According to DFT-LDA, half-Heusler NiScSb (space group F-43m) has a compression modulus of 125 GPa.

According to MACE-MPA-0 (machine-learned potential), Ta2Co3Si4 (space group P-3m1) has a compression modulus of 180 GPa.

According to PET-MAD-S 1.6 (machine-learned potential), Sn3STe2 (space group I4/mmm) has a compression modulus of 41 GPa.

According to SevenNet-l3i5 (machine-learned potential), Cd4GeSiO8 (space group P3m1) has a compression modulus of 94 GPa.